Calculated properties

transition-state theory on HSE06-D3(BJ)//r2SCAN+rVV10 run on dried non-crystalline SiO2 featuring exposed, strained Si sites and free OH groups at an areal density of 1.4 nm⁻², reaction O-H* + SnCl4 → O-SnCl3* + HCl, 1.45 nm² cell, gas at 10 Pa (remark: r2SCAN+rVV10 missed its lab check on sticking probabilities; one patch of a glass that a learned potential made; the slab has a lower form; with estimated vibrations) finished: log10 of the net rate per site in s⁻¹ at 150 °C, ignoring competing reactions = -2.0, log10 of the net rate per site in s⁻¹ at 250 °C, ignoring competing reactions = -1.6, log10 of the net rate per site in s⁻¹ at 350 °C, ignoring competing reactions = -1.3, log10 of the net rate per site in s⁻¹ at 450 °C, ignoring competing reactions = -1.1
transition-state theory on rev-vdW-DF2//r2SCAN+rVV10 run on Cu (111), bare, reaction [C5H7O2]* + Hf(OiPr)4 → OiPr* + [C5H7O2]Hf(OiPr)3* (Hf(OiPr)4 = tetraisopropoxohafnium) at a full inhibitor layer of acetylacetone (enol) (bound by Hacac → C5H7O2* + ½ H2; 2.7 per nm²), 1.48 nm² cell, gas at 10 Pa (remark: not checked against measurements; a product has no bond to the surface, and might desorb; an unconfirmed saddle; the product can fall back, so it assumes a further step that takes 1 s; with estimated vibrations) finished: log10 of the net rate per site in s⁻¹ at 150 °C, ignoring competing reactions = -5.2, log10 of the net rate per site in s⁻¹ at 250 °C, ignoring competing reactions = -7.0, log10 of the net rate per site in s⁻¹ at 350 °C, ignoring competing reactions = -8.4